According to RPA@r2SCAN, Nb3Ag (space group Fm-3m) has an energy of mixing from Nb and Ag in the Im-3m structure of 265.9 meV/atom.